Computed values

Cu2CoSn (space group Fm-3m), at 4 GPa by r²SCAN (remark: doubtful: the run may have ended in a false, metastable or unconverged electronic or spin state) => cell volume per atom 13 Å3/atom
Sr3CdF8 (space group Pm-3m) by GGA-PBE => electron effective mass m* 0.59 m_0
Ge4Si3C (space group Cm), -1.2% biaxial strain in the (001) plane by GGA-PBEsol => cell volume per atom 18 Å3/atom
Co4 Fe3 Ni2 Si3 (space group P-3m1), (0001) in-plane biaxial strain of +2% by GGA-PBE => cell volume per atom 11 Å3/atom